Calculated properties

[DFT-r2SCAN] La₂Mg [P4/mmm]: average DOS within approximately ±0.2 eV of the Fermi level = 1.193 states/eV per atom, ħω_p (directional average) = 3.056 eV, Drude ħω_p (ab-plane component) = 3.292 eV, Drude ħω_p (c-axis component) = 2.519 eV, (ρλ)_avg over directions = 17.90 10⁻¹⁶ Ω m², in-plane ρλ product = 15.45 10⁻¹⁶ Ω m²